First-principles data

formula & symmetry & theory & remark & electron effective mass [electron masses] \\
\hline
Cu2Se2Sr & I4/mmm & r2SCAN & doubtful & 0.15 \\
AsBaO6V & P312 & r2SCAN & - & 1.11 \\